Simulation summary

Compound; Space group; System; Theory; Result
orthorhombic HfZrO2Se2; Pmm2, orthorhombic; at 10 GPa; GW (G₀W₀@PBE); calculated bandgap 1.47 eV
CaNi3Si2; P6/mmm; -1% biaxial strain in the (10-10) plane; r²SCAN; "c-axis length 3.535 angstrom; crystal density 5.516 g/cm^3; nearest-neighbor distance averaged over all atoms 2.423 angstrom; smallest first-neighbour distance of nickel 2.308 angstrom; distance from nickel to the furthest atom in its first coordination sphere 2.600 angstrom; out-of-plane strain normal to (10-10) 0.893 %"
orthorhombic SrCuO2; -; uniaxial [010] strain of +2%; HSE06; magnetic moment 0.25 μB per atom
tetragonal MgY2Se4; I-4, tetragonal; -; PBEsol; calculated E_g (direct) 2.453 eV